Computed values

At the PBEsol level, a neutral missing Ag atom (site 1 of 2) in Ag2SnAsSe4 [P1, no. 1] (32-atom supercell, elemental reference states) shows an E_f of 0.31 eV.

According to r²SCAN+D3(BJ), a neutral Te-on-S antisite (site 1 of 5) in ordered Hf0.75Zr0.25S1.25Te0.75 [P3m1, no. 156] (48-atom supercell, elemental reference states) has an E_f of 1.43 eV.

According to MACE-MPA-0+D3(BJ) (machine-learned potential), a neutral missing Ge atom in PtGeTe [P213, no. 198] (24-atom supercell, elemental reference states) has an E_f of 2.54 eV.

At the PBEsol level, a neutral missing Cd atom (next to 2 Se and 2 Te) in ordered CdS0.125Se0.25Te0.625 [Pmm2, no. 25] (32-atom supercell, elemental reference states) shows an E_f of 2.58 eV.

According to LDA, a neutral missing Al atom in ordered Ga0.75Al0.25P0.5Sb0.5 [Amm2, no. 38] (32-atom supercell, elemental reference states) (remark: doubtful: it includes the strain energy of another functional's geometry) has an E_f of 2.64 eV.

At the r2SCAN level, a neutral missing Au atom in NbAu2 [I4/mmm, no. 139] (Nb-rich limit, 27-atom supercell) shows an E_f of 1.41 eV.

According to r2SCAN, a neutral Al-on-In antisite (site 4 of 4) in In2AlPSb2 [P3m1] (48-atom cell, from the pure elements) has an E_f of -0.38 eV.

At the HSE06 level, a neutral Zn vacancy (site 3 of 3) in Sr4PdZn3 [Pmm2] (32-atom cell, from the pure elements) (remark: doubtful: it includes the strain energy of another functional's geometry) shows an E_f of 0.65 eV.

At the LDA level, a neutral missing C atom in Y8CN3 [R-3m, no. 166] (48-atom supercell, elemental reference states) (remark: doubtful: it includes the strain energy of another functional's geometry) shows an E_f of 1.85 eV.

According to r2SCAN, a neutral missing Zr atom in ZrTaSi [P4/nmm, no. 129] (24-atom supercell, elemental reference states) has an E_f of 4.94 eV.

According to HSE06, a neutral missing Ti atom (11-fold site) in Ti5Ge3 [Fmmm, no. 69] (Ti-rich limit, 32-atom supercell) (remark: doubtful: it includes the strain energy of another functional's geometry) has an E_f of 2.61 eV.

According to MS-B86bl, a neutral Al-on-Ti antisite in TiPt2Al [P4/mmm] (under -1% of biaxial strain in the (001) plane, 48-atom cell, from the pure elements) (remark: doubtful: it includes the strain energy of another functional's geometry) has an E_f of 0.47 eV.

According to PET-OMat-S (machine-learned potential), a neutral Cu-on-Al antisite (9-fold site) in PtCu2Al2 [P3m1, no. 156] (30-atom supercell, elemental reference states) has an E_f of 0.98 eV.

According to SCAN+rVV10, the neutral Ba self-interstitial in Ba2S [P4/nmm, no. 129] (S-rich limit, 24-atom supercell) (remark: doubtful: it includes the strain energy of another functional's geometry) has an E_f of 4.08 eV.

At the r2SCAN level, a neutral missing Sb atom in Ga3As2Sb [P-4m2, no. 115] (24-atom supercell, elemental reference states) shows an E_f of 2.92 eV.

At the PBEsol level, a neutral N vacancy (next to 4 Hf and 2 Ta) in Hf4TaC3N2 [Cm] (30-atom cell, from the pure elements) shows an E_f of 2.83 eV.

At the optB88-vdW level, a neutral missing As atom (site 2 of 4) in Ta3MoAs4P4 [Cm, no. 8] (36-atom supercell, elemental reference states) (remark: doubtful: it includes the strain energy of another functional's geometry) shows an E_f of 0.97 eV.

According to MACE-MPA-0 (machine-learned potential), a neutral Cu-on-Co antisite in CoNi3Cu4 [P4mm, no. 99] (32-atom supercell, elemental reference states) has an E_f of -0.19 eV.

According to BEEF-vdW, a neutral missing In atom in ordered In0.5Ga0.25Al0.25N [Amm2, no. 38] (32-atom supercell, elemental reference states) (remark: doubtful: it includes the strain energy of another functional's geometry) has an E_f of 5.06 eV.

According to PET-OMAD-S (machine-learned potential), a neutral missing As atom in SrScAs [P4/nmm, no. 129] (48-atom supercell, elemental reference states) has an E_f of 3.84 eV.

According to PBEsol, a neutral Mg vacancy (site 1 of 3) in Mg6CrNiO8 [P4/mmm] (32-atom cell, from the pure elements) has an E_f of 3.92 eV.

At the r²SCAN+rVV10 level, a neutral Rh-on-Mg antisite (next to 3 Rh) in Ba4Mg2RhCu [P-6m2, no. 187] (32-atom supercell, elemental reference states) (remark: doubtful) shows an E_f of 0.20 eV.

At the r²SCAN+D3(BJ)-ATM level, a neutral missing O atom in Sr5Cu2O8 [I4/mmm, no. 139] (45-atom supercell, elemental reference states) (remark: doubtful: it includes the strain energy of another functional's geometry) shows an E_f of 2.79 eV.

According to MACE-MPA-0 (machine-learned potential), a neutral O vacancy in La2ZnO2 [I4/mmm] (25-atom cell, from the pure elements) has an E_f of 6.04 eV.